According to r²SCAN, TaRu3B (Pm-3m, cubic) has a net magnetic moment of 0.0 μB/atom.